Calculations on orthorhombic Co₂Ir (Immm) with DFT-r2SCAN yield an absorption of a small sphere in water (400 to 700 nm) of 12 μm²/μm³ and an absorption of a small sphere in water (700 to 1350 nm) of 3.6 μm²/μm³.
Calculations on orthorhombic ordered Hf₀.₂₅Zr₀.₇₅Ru (Pmmm) with DFT-r2SCAN yield an absorption of a small sphere in water (400 to 700 nm) of 10 μm²/μm³ and an absorption of a small sphere in water (700 to 1350 nm) of 4.6 μm²/μm³.
With DFT-r2SCAN, we obtain for cubic PtRh₅Se₈ (F-43m) an absorption of a small sphere in water (400 to 700 nm) of 16 μm²/μm³ and an absorption of a small sphere in water (700 to 1350 nm) of 7.2 μm²/μm³.
Calculations on monoclinic Ba₄InI₂Br (P2/m) with r2SCAN+rVV10 yield an absorption of a small sphere in water (400 to 700 nm) of 25 μm²/μm³ and an absorption of a small sphere in water (700 to 1350 nm) of 16 μm²/μm³.
With DFT-r2SCAN, we obtain for cubic perovskite BaNbO3 (Pm-3m) an absorption of a small sphere in water (400 to 700 nm) of 7.8 μm²/μm³ and an absorption of a small sphere in water (700 to 1350 nm) of 52 μm²/μm³.
Calculations on monoclinic BaMg₁₁Au (C2/m) with DFT-r2SCAN yield an absorption of a small sphere in water (400 to 700 nm) of 12 μm²/μm³ and an absorption of a small sphere in water (700 to 1350 nm) of 2.7 μm²/μm³.
With DFT-r2SCAN, we obtain for C15 YPt₂ an absorption of a small sphere in water (400 to 700 nm) of 11 μm²/μm³ and an absorption of a small sphere in water (700 to 1350 nm) of 5.1 μm²/μm³.
Calculations on YPtGa2 (Cmcm) with DFT-r2SCAN yield an absorption of a small sphere in water (400 to 700 nm) of 15 μm²/μm³ and an absorption of a small sphere in water (700 to 1350 nm) of 5.8 μm²/μm³.
Calculations on hexagonal Zr₉Al₄O₃ (P6₃/mmc) with DFT-r2SCAN yield an absorption of a small sphere in water (400 to 700 nm) of 12 μm²/μm³ and an absorption of a small sphere in water (700 to 1350 nm) of 4.6 μm²/μm³.
With DFT-r2SCAN, we obtain for orthorhombic Mg₃Pd₅ (Cmmm) an absorption of a small sphere in water (400 to 700 nm) of 20 μm²/μm³ and an absorption of a small sphere in water (700 to 1350 nm) of 5.7 μm²/μm³.
Calculations on tetragonal TaNi₂Pd (I4/mmm) with DFT-r2SCAN yield an absorption of a small sphere in water (400 to 700 nm) of 7.1 μm²/μm³ and an absorption of a small sphere in water (700 to 1350 nm) of 3.0 μm²/μm³.
With DFT-r2SCAN, we obtain for cubic Ti₂MoAl (Fm-3m) an absorption of a small sphere in water (400 to 700 nm) of 11 μm²/μm³ and an absorption of a small sphere in water (700 to 1350 nm) of 3.2 μm²/μm³.
Calculations on monoclinic Y₆AuTe₅ (C2/m) with r2SCAN+rVV10 yield an absorption of a small sphere in water (400 to 700 nm) of 17 μm²/μm³ and an absorption of a small sphere in water (700 to 1350 nm) of 9.9 μm²/μm³.
With DFT-r2SCAN, we obtain for monoclinic LaY₂Ni₄Ga₂ (C2/m) an absorption of a small sphere in water (400 to 700 nm) of 19 μm²/μm³ and an absorption of a small sphere in water (700 to 1350 nm) of 5.7 μm²/μm³.
Calculations on Y3ZrSb4 (Cmmm) with r2SCAN+rVV10 yield an absorption of a small sphere in water (400 to 700 nm) of 13 μm²/μm³ and an absorption of a small sphere in water (700 to 1350 nm) of 6.3 μm²/μm³.
Calculations on tetragonal CaZrNi₂ (P4/mmm) with DFT-r2SCAN yield an absorption of a small sphere in water (400 to 700 nm) of 22 μm²/μm³ and an absorption of a small sphere in water (700 to 1350 nm) of 5.8 μm²/μm³.
Calculations on monoclinic ordered Tl₃Te₁.₅S₀.₅ (C2/m) with r2SCAN+rVV10 yield an absorption of a small sphere in water (400 to 700 nm) of 8.9 μm²/μm³ and an absorption of a small sphere in water (700 to 1350 nm) of 2.1 μm²/μm³.
With DFT-r2SCAN, we obtain for monoclinic ScPd₄Sn (C2/m) an absorption of a small sphere in water (400 to 700 nm) of 17 μm²/μm³ and an absorption of a small sphere in water (700 to 1350 nm) of 5.3 μm²/μm³.
With DFT-r2SCAN, we obtain for orthorhombic AgAu₅Ga₂ (Immm) an absorption of a small sphere in water (400 to 700 nm) of 21 μm²/μm³ and an absorption of a small sphere in water (700 to 1350 nm) of 2.8 μm²/μm³.
Calculations on MoPt9Cu2 (P4/mmm) with DFT-r2SCAN yield an absorption of a small sphere in water (400 to 700 nm) of 9.9 μm²/μm³ and an absorption of a small sphere in water (700 to 1350 nm) of 2.2 μm²/μm³.
With DFT-r2SCAN, we obtain for orthorhombic HfTi₅Fe₆ (Cmmm) an absorption of a small sphere in water (400 to 700 nm) of 6.7 μm²/μm³ and an absorption of a small sphere in water (700 to 1350 nm) of 2.6 μm²/μm³.
Calculations on CaZrBi (I4/mmm) with r2SCAN+rVV10 yield an absorption of a small sphere in water (400 to 700 nm) of 14 μm²/μm³ and an absorption of a small sphere in water (700 to 1350 nm) of 9.0 μm²/μm³.
Calculations on Y2Al2Sn (Cmmm) with DFT-r2SCAN yield an absorption of a small sphere in water (400 to 700 nm) of 12 μm²/μm³ and an absorption of a small sphere in water (700 to 1350 nm) of 4.0 μm²/μm³.
Calculations on tetragonal Y₂Rh₅SiB₂ (P4/mbm) with DFT-r2SCAN yield an absorption of a small sphere in water (400 to 700 nm) of 13 μm²/μm³ and an absorption of a small sphere in water (700 to 1350 nm) of 6.2 μm²/μm³.
Calculations on Ba2PdPt3Sb4 (P-4m2) with DFT-r2SCAN yield an absorption of a small sphere in water (400 to 700 nm) of 23 μm²/μm³ and an absorption of a small sphere in water (700 to 1350 nm) of 7.9 μm²/μm³.
Calculations on HfTaN (P3m1) with DFT-r2SCAN yield an absorption of a small sphere in water (400 to 700 nm) of 15 μm²/μm³ and an absorption of a small sphere in water (700 to 1350 nm) of 4.8 μm²/μm³.
Calculations on tetragonal Sr₂NiZn₄Ga₃ (P-4m2) with DFT-r2SCAN yield an absorption of a small sphere in water (400 to 700 nm) of 20 μm²/μm³ and an absorption of a small sphere in water (700 to 1350 nm) of 5.2 μm²/μm³.
With r2SCAN+rVV10, we obtain for triclinic BiSbP (P-1) an absorption of a small sphere in water (400 to 700 nm) of 11 μm²/μm³ and an absorption of a small sphere in water (700 to 1350 nm) of 3.3 μm²/μm³.
With DFT-r2SCAN, we obtain for tetragonal Pd₄Cu₃Ag (P4/mmm) an absorption of a small sphere in water (400 to 700 nm) of 20 μm²/μm³ and an absorption of a small sphere in water (700 to 1350 nm) of 5.3 μm²/μm³.
With DFT-r2SCAN, we obtain for orthorhombic Mg₂Zn₂In₃ (Cmmm) an absorption of a small sphere in water (400 to 700 nm) of 6.2 μm²/μm³ and an absorption of a small sphere in water (700 to 1350 nm) of 1.7 μm²/μm³.
Calculations on cubic Sr₂PdPt (Fm-3m) with DFT-r2SCAN yield an absorption of a small sphere in water (400 to 700 nm) of 26 μm²/μm³ and an absorption of a small sphere in water (700 to 1350 nm) of 4.5 μm²/μm³.
With DFT-r2SCAN, we obtain for cubic VIrAl₂ (Fm-3m) an absorption of a small sphere in water (400 to 700 nm) of 14 μm²/μm³ and an absorption of a small sphere in water (700 to 1350 nm) of 13 μm²/μm³.